DFT results

germanium-I, O–P defect pair (O(i)–P(Ge)), at the measured lattice, charge +1, Cs symmetry, atom: the defect's O, with 1 P and 1 Ge as neighbours / r2SCAN meta-GGA / valence angle ∠(P–O–Ge) 147 deg